CaMgPt6O8 in Pm-3
functional: MACE-MPA-0 (machine-learned potential)
volume: 12.3 Å³ per atom